Simulation summary

Within r2SCAN+rVV10, Eu<sub>3</sub>IF<sub>5</sub> (No. 187) is found to have a density of 7.19 g/cm³, an energy above the lowest-energy combination of other phases of 51 meV atom⁻¹ and a crystal binding energy relative to isolated atoms of 5.19 eV per atom.

the magnesium zirconium nitride MgZrN<sub>2</sub> (No. 166) was studied in HSE06 hybrid DFT, where its calculated E<sub>g</sub>^dir equals 3.18 eV.

the sodium silver manganese chloride NaAg<sub>4</sub>Mn<sub>2</sub>Cl<sub>12</sub> (No. 10) was studied in r2SCAN+U+rVV10, where its mean atomic volume equals 24 Å³/atom.

La2BiI (R-3m) was studied in r2SCAN meta-GGA, where its mean atomic volume equals 41 Å³/atom.

Within r2SCAN meta-GGA, Na2PdO3 (C2/m) is found to have a calculated E<sub>g</sub>^dir of 1.63 eV.

hexagonal LiCdBO<sub>3</sub> was studied in r2SCANh, where its magnetic moment equals 0.0 μB per atom.

Within r2SCAN+rVV10, perovskite ScVO<sub>3</sub> is found to have a formation energy per atom of -3.3 eV per atom.

Within r2SCAN meta-GGA, intermetallic Sc<sub>3</sub>Co<sub>2</sub>Al<sub>4</sub> (No. 174) is found to have a maximum atomic magnetic moment μ<sub>max</sub> of 0.92 μ_B, a magnetic polarization J of 0.05 T, an absolute spin polarisation at the Fermi level of 9 % and an energy of the lowest non-ferromagnetic order relative to the ferromagnetic state of -17 meV per magnetic atom.

La(CN)<sub>3</sub> (No. 176) was studied in HSE06 hybrid DFT, where its calculated E<sub>g</sub>^dir equals 6.03 eV.

RbPdAuCl4 (P-1, #2) was studied in r2SCAN+rVV10, where its density equals 4.70 g/cm³, its energy above the lowest-energy combination of other phases equals 60 meV atom⁻¹, its crystal binding energy relative to isolated atoms equals 3.10 eV per atom and its density of states at the Fermi level equals 0.07 per eV per atom.

HfPdGa5 (P4/mmm) was studied in r2SCAN meta-GGA, where its magnetic moment equals 0.0 μB per atom.

Within r2SCAN meta-GGA, CaY2O4 (Cmcm) is found to have a density of 4.74 g/cm³, an energy above the lowest-energy combination of other phases of 74 meV atom⁻¹ and a crystal binding energy relative to isolated atoms of 6.71 eV per atom.

Within r2SCANh, the sodium magnesium arsenide NaMgAs (No. 129) is found to have a magnetic moment of 0.0 μB per atom.

intermetallic CaRhSn<sub>2</sub> (No. 63) was studied in r2SCAN meta-GGA, where its magnetic moment equals 0.0 μB per atom.

Within GGA-PBE, Be<sub>5</sub>(P<sub>2</sub>O<sub>7</sub>)F<sub>6</sub> (No. 5) is found to have a density of 0.98 g/cm³, an energy above the lowest-energy combination of other phases of 101 meV atom⁻¹ and a crystal binding energy relative to isolated atoms of 5.41 eV per atom.

Within r2SCAN meta-GGA, the sodium osmium oxide Na<sub>2</sub>Os<sub>2</sub>O<sub>9</sub> (No. 148) is found to have a calculated E<sub>g</sub>^dir of 1.70 eV.